Simulation summary

crystal & system & theory & remark & thermodynamic energy threshold E$_{thr}$ at 0 K [eV] \\
\hline
gas-phase ion-pair formation e⁻ + AlMe(NH2) → Al(NH2)⁺ + CH3⁻ + e⁻ & - & CCSD(T)//ωB97X-D3(BJ) & not checked against measurements & 10.05 \\
gas-phase dissociative electron attachment e⁻ + Ti(allyl)Cl3 → Ti(allyl)Cl2⁻ + Cl & - & ωB97M-V//ωB97X-D3(BJ) & not checked against measurements; a ground state's spin is unsure & 1.86 \\
gas-phase ion-pair formation e⁻ + GaMe3(CO) → GaMe2(CO)⁺ + CH3⁻ + e⁻ & - & B2GP-PLYP-D3(BJ)//ωB97X-D3(BJ) & not checked against measurements & 8.84 \\
the gas-phase dissociative electron attachment e⁻ + WCl2Br2 → WCl2Br⁻ + Br & - & r2SCAN-D4//ωB97X-D3(BJ) & not checked against measurements & 1.64 \\
the gas-phase dissociative electron attachment e⁻ + GaMe2(OAc) → GaMe2 + OAc⁻ & - & r2SCAN-D4//ωB97X-D3(BJ) & not checked against measurements & 1.81 \\
ionizing electron–TiF$_{2}$(NH$_{3}$) collision producing TiF$_{2}$ + NH$_{3}$⁺ + 2e in the gas phase & - & ωB97M-V//ωB97X-D3(BJ) & not checked against measurements & 11.32 \\
gas-phase dissociative electron attachment e⁻ + GaCl(OMe) → Ga(OMe) + Cl⁻ & - & ωB97M-V//ωB97X-D3(BJ) & not checked against measurements & -1.51 \\
reaction MnH(CO)$_{5}$(g) + e⁻ → MnH(CO)$_{4}$⁻(g) + CO(g) & - & r2SCAN-D4//ωB97X-D3(BJ) & not checked against measurements & -0.47 \\
the gas-phase dissociative electron attachment e⁻ + Si(NHtBu)2 → Si(NHtBu) + NHtBu⁻ & - & ωB97M-V//ωB97X-D3(BJ) & not checked against measurements & 3.30 \\
ion-pair production in the gas phase (e + WCl$_{5}$(NCO) → WCl$_{4}$(NCO)⁺ + Cl⁻ + e) & - & r2SCAN-D4//ωB97X-D3(BJ) & not checked against measurements & 7.07 \\
gas-phase dissociative electron attachment e⁻ + ZnH(SMe) → Zn(SMe) + H⁻ & - & B2GP-PLYP-D3(BJ)//ωB97X-D3(BJ) & not checked against measurements & 2.70 \\
the gas-phase dissociative electron attachment e⁻ + Hacnac → CH3NHC(CH3)CHCO⁻ + CH3 & parent molecule: 4-methylamino-3-penten-2-one & B2GP-PLYP-D3(BJ)//ωB97X-D3(BJ) & not checked against measurements; a ground state's spin is unsure & 3.61 \\